[r2SCAN+rVV10] a-CaMgSi2O6, one Ar atom, at one cell's bottleneck, in a ring of 2 Ca, 3 Si and 5 O atoms, centred 1.09 Å from the nearest atom of the undisturbed glass, closest contact Ar to O 2.67 Å, at the transition state (remark: a learned potential made the glass; bonds of the glass change; a lower path may be missing): argon partial charge from Bader analysis = -0.03 e, maximum host-atom displacement = 1.79 angstrom, strain energy of the glass network = 2.75 eV, residual strain energy after gas removal = 0.58 eV
[r2SCAN] titanium in P6_3/mmc, no. 194, Ar interstitial migration, highest-energy transition state of 3D migration, Ar neighboring 6 Ti, host Ti off-site: net Bader charge of argon = -0.50 e, Ar Bader volume = 16.5 Å^3
[r2SCAN] single Ar atom inserted into amorphous Ta36Si14N50, in one cell, at the most stable site, with nearby atoms N 2.55, N 2.57, N 2.80, N 2.81, Si 2.82, N 2.85, Si 2.89, Ta 3.05, Ta 3.14, Ta 3.25, Ta 3.41, Ta 3.55, Ta 3.74, Ta 3.88 Å away (remark: a learned potential made the glass): Bader effective charge of Ar = -0.08 e, approximate V̄_Ar per atom = 11.9 Å^3, max. displacement u_max of the host atoms (reached by N) = 0.50 angstrom
[r2SCAN+rVV10] a-TiSi2O6, one Ar atom, at one cell's bottleneck, in a ring of 1 Ti, 7 Si and 8 O atoms, centred 1.75 Å from the nearest atom of the undisturbed glass, closest contact Ar to O 2.66 Å, at the transition state (remark: a learned potential made the glass): argon partial charge from Bader analysis = -0.01 e, maximum host-atom displacement = 1.11 angstrom, strain energy of the glass network = 0.56 eV
[r2SCAN+rVV10] a-SnO2, one Ar atom, at rest in the deepest energy well of a single cell, centered 2.3 Å from the closest atom of the undisturbed matrix, with a closest contact of 2.60 Å between Ar and O (remark: a learned potential made the glass): argon partial charge from Bader analysis = -0.02 e, maximum host-atom displacement = 0.38 angstrom, strain energy of the glass network = 0.38 eV